Calculated properties

At the ωB97M-V/SMD//B3LYP-D4 with no outer waters and a literature proton hydration energy level, the aqueous equilibrium [Fe(NH3)2(H2O)4]³⁺ ⇌ [Fe(NH3)2(OH)(H2O)3]²⁺ + H⁺ (remark: this method missed its lab check; the method's mean absolute error on like measurements is 4.1 log units) shows an acidity constant pK_a at 25 °C of -6.8 and a standard Gibbs energy of reaction (Δ_rG°) at 25 °C of -38.7 kJ/mol.
According to PBE0-D3(BJ)/SMD//B3LYP-D4 with no outer waters and a literature proton hydration energy, the aqueous-phase reaction CH₄O₃S = CH₃O₃S⁻ + H⁺ (ligand, in any protonation state: methanesulfonate) (remark: the same calculation in ωB97M-V/SMD missed its lab check; the method's mean absolute error on like measurements is 3.8 log units) has an acidity constant pK_a at 25 °C of -3.8.
According to ωB97M-V/SMD//B3LYP-D4 with 12 explicit outer waters, the aqueous-phase deprotonation step [NbOF(OH)₂(H₂O)₂] → [NbOF(OH)₃(H₂O)]⁻ + H⁺ (remark: this method missed its lab check; the method's mean absolute error on like measurements is 1.6 log units) has an acidity constant pK_a at 25 °C of 7.4 and a standard Gibbs energy of reaction (Δ_rG°) at 25 °C of 42.4 kJ/mol.
At the ωB97M-V/C-PCM//B3LYP-D4 with no outer waters and a literature proton hydration energy level, the aqueous equilibrium [Zn(C2H7NO)(H2O)4]²⁺ ⇌ [Zn(C2H7NO)(OH)(H2O)]⁺ + 2 H2O + H⁺ (ligand, in any protonation state: ethanolamine) (remark: the same calculation in ωB97M-V/SMD missed its lab check) shows an acidity constant pK_a at 25 °C of 7.9.
According to PBE0-D3(BJ)/SMD//B3LYP-D4 with 12 explicit outer waters, the aqueous equilibrium [Pb(H2PO4)(H2O)4]⁺ ⇌ [Pb(HPO4)(H2O)3] + H2O + H⁺ (ligand, in any protonation state: phosphate) (remark: the same calculation in ωB97M-V/SMD missed its lab check; the method's mean absolute error on like measurements is 2.2 log units) has an acidity constant pK_a at 25 °C of 1.1.
According to ωB97M-V/C-PCM//B3LYP-D4 with no outer waters and a literature proton hydration energy, the aqueous equilibrium C6H6O7²⁻ ⇌ C6H5O7³⁻ + H⁺ (ligand, in any protonation state: citrate) (remark: the same calculation in ωB97M-V/SMD missed its lab check) has an acidity constant pK_a at 25 °C of 17.4.
According to r2SCAN-D4/SMD//B3LYP-D4 with 12 explicit outer waters, the acid dissociation [MnF(H₂O)₅]²⁺ ⇌ [MnF(OH)(H₂O)₄]⁺ + H⁺ in water (remark: the same calculation in ωB97M-V/SMD missed its lab check; the method's mean absolute error on like measurements is 2.6 log units) has an acidity constant pK_a at 25 °C of -2.8.
According to ωB97M-V/C-PCM//B3LYP-D4 with no outer waters and a literature proton hydration energy, the aqueous-phase deprotonation step [Ni(C₃H₂O₄)(H₂O)₄] → [Ni(C₃H₂O₄)(OH)(H₂O)₃]⁻ + H⁺ (ligand, in any protonation state: malonate) (remark: the same calculation in ωB97M-V/SMD missed its lab check) has an acidity constant pK_a at 25 °C of 12.9.
According to ωB97M-V/C-PCM//B3LYP-D4 with no outer waters and a literature proton hydration energy, the acid dissociation [ZnF(H₂O)₅]⁺(aq) ⇌ [ZnF(OH)(H₂O)₃](aq) + H₂O + H⁺(aq) (remark: the same calculation in ωB97M-V/SMD missed its lab check) has an acidity constant pK_a at 25 °C of 7.9.
According to ωB97M-V/SMD//B3LYP-D4 with 12 explicit outer waters, [RuF₄(H₂O)₂]⁻ = [RuF₄(OH)(H₂O)]²⁻ + H⁺ (aqueous) (remark: this method missed its lab check; the method's mean absolute error on like measurements is 1.6 log units) has an acidity constant pK_a at 25 °C of 7.5 and a standard Gibbs energy of reaction (Δ_rG°) at 25 °C of 43.0 kJ/mol.
According to PBE0-D3(BJ)/SMD//B3LYP-D4 with no outer waters and a literature proton hydration energy, [WO₂(C₆H₄O₂)(OH)(H₂O)]⁻ = [WO₃(C₆H₄O₂)(H₂O)]²⁻ + H⁺ (aqueous) (ligand, in any protonation state: catecholate) (remark: the same calculation in ωB97M-V/SMD missed its lab check; the method's mean absolute error on like measurements is 4.1 log units) has an acidity constant pK_a at 25 °C of 12.4.
At the ωB97M-V/SMD//B3LYP-D4 with 12 explicit outer waters plus a DLPNO-CCSD(T) correction found without them level, the aqueous equilibrium [Pd(C3H4N2)(H2O)3]²⁺ ⇌ [Pd(C3H4N2)(OH)(H2O)2]⁺ + H⁺ (ligand, in any protonation state: imidazole) (remark: the same calculation in ωB97M-V/SMD missed its lab check; the method's mean absolute error on like measurements is 1.9 log units; a structure keeps a stray imaginary mode) shows an acidity constant pK_a at 25 °C of 3.3.
According to PBE0-D3(BJ)/SMD//B3LYP-D4 with 12 explicit outer waters, the aqueous equilibrium [Sn(NH3)(H2O)5]²⁺ ⇌ [Sn(NH3)(OH)(H2O)2]⁺ + 2 H2O + H⁺ (remark: the same calculation in ωB97M-V/SMD missed its lab check; the method's mean absolute error on like measurements is 2.2 log units) has an acidity constant pK_a at 25 °C of -1.4.
At the ωB97M-V/C-PCM//B3LYP-D4 with no outer waters and a literature proton hydration energy level, the aqueous equilibrium [Cu(C2H6O7P2)(H2O)3] + H2O ⇌ [Cu(C2H5O7P2)(H2O)4]⁻ + H⁺ (ligand, in any protonation state: 1-hydroxyethane-1,1-diphosphonate) (remark: the same calculation in ωB97M-V/SMD missed its lab check) shows an acidity constant pK_a at 25 °C of 9.3.
At the ωB97M-V/C-PCM//B3LYP-D4 with no outer waters and a literature proton hydration energy level, the aqueous equilibrium [Ti(OH)3(H2O)3]⁺ ⇌ [Ti(OH)4(H2O)2] + H⁺ (remark: the same calculation in ωB97M-V/SMD missed its lab check) shows an acidity constant pK_a at 25 °C of 0.6.
At the PBE0-D3(BJ)/SMD//B3LYP-D4 with 12 explicit outer waters level, the aqueous equilibrium [Cu(H2PO4)(H2O)4]⁺ ⇌ [Cu(HPO4)(H2O)4] + H⁺ (ligand, in any protonation state: phosphate) (remark: the same calculation in ωB97M-V/SMD missed its lab check; the method's mean absolute error on like measurements is 2.2 log units) shows an acidity constant pK_a at 25 °C of -2.6.
According to r2SCAN-D4/SMD//B3LYP-D4 with no outer waters and a literature proton hydration energy, the acid dissociation [Ru(C₆H₅N₃)(H₂O)₅]²⁺ ⇌ [Ru(C₆H₄N₃)(H₂O)₅]⁺ + H⁺ in water (ligand, in any protonation state: benzotriazole) (remark: the same calculation in ωB97M-V/SMD missed its lab check; the method's mean absolute error on like measurements is 4.0 log units) has an acidity constant pK_a at 25 °C of 3.1.
According to r2SCAN-D4/SMD//B3LYP-D4 with 12 explicit outer waters, the acid dissociation [In(C₅H₇O₂)(H₂O)₄]²⁺ ⇌ [In(C₅H₇O₂)(OH)(H₂O)₃]⁺ + H⁺ in water (ligand, in any protonation state: acetylacetonate) (remark: the same calculation in ωB97M-V/SMD missed its lab check; the method's mean absolute error on like measurements is 2.6 log units) has an acidity constant pK_a at 25 °C of 3.0.
According to PBE0-D3(BJ)/SMD//B3LYP-D4 with no outer waters and a literature proton hydration energy, the aqueous equilibrium [Cu(C2H7NO)(H2O)4]²⁺ ⇌ [Cu(C2H7NO)(OH)(H2O)2]⁺ + H2O + H⁺ (ligand, in any protonation state: ethanolamine) (remark: the same calculation in ωB97M-V/SMD missed its lab check; the method's mean absolute error on like measurements is 4.1 log units) has an acidity constant pK_a at 25 °C of 7.3.
At the ωB97M-V/SMD//B3LYP-D4 with no outer waters and a literature proton hydration energy level, the aqueous equilibrium [MnF3(H2O)3]⁻ ⇌ [MnF3(OH)]²⁻ + 2 H2O + H⁺ (remark: this method missed its lab check; the method's mean absolute error on like measurements is 4.1 log units) shows an acidity constant pK_a at 25 °C of 9.9 and a standard Gibbs energy of reaction (Δ_rG°) at 25 °C of 56.6 kJ/mol.
According to ωB97M-V/C-PCM//B3LYP-D4 with no outer waters and a literature proton hydration energy, the aqueous equilibrium [Ge(OH)4] + H2O ⇌ [Ge(OH)5]⁻ + H⁺ (remark: the same calculation in ωB97M-V/SMD missed its lab check) has an acidity constant pK_a at 25 °C of 11.2.
According to PBE0-D3(BJ)/SMD//B3LYP-D4 with 12 explicit outer waters, the aqueous-phase deprotonation step [FeF₂(H₂O)₄] → [FeF₂(OH)(H₂O)₃]⁻ + H⁺ (remark: the same calculation in ωB97M-V/SMD missed its lab check; the method's mean absolute error on like measurements is 2.2 log units) has an acidity constant pK_a at 25 °C of 10.9.
According to LC-ωPBE-D3(BJ)/SMD//B3LYP-D4 with no outer waters and a literature proton hydration energy, [Cu(C₂O₄)(H₂O)]⁻ = [Cu(C₂O₄)(OH)]²⁻ + H⁺ (aqueous) (ligand, in any protonation state: oxalate) (remark: the same calculation in ωB97M-V/SMD missed its lab check; the method's mean absolute error on like measurements is 4.1 log units) has an acidity constant pK_a at 25 °C of 12.9.
According to PBE0-D3(BJ)/SMD//B3LYP-D4 with no outer waters and a literature proton hydration energy, the aqueous-phase reaction H₂SO₄ = HSO₄⁻ + H⁺ (ligand, in any protonation state: sulfate) (remark: the same calculation in ωB97M-V/SMD missed its lab check; the method's mean absolute error on like measurements is 3.8 log units) has an acidity constant pK_a at 25 °C of -8.3.